DFT results

a single Pd adatom at a close-packed step of Cu(100)
functional: RPBE
remark: the same calculation in r2SCAN+rVV10 missed its lab check on metal adatoms
ΔE_ads at the bottom of the step, from the free atom (negative for exothermic adsorption): -3.207 eV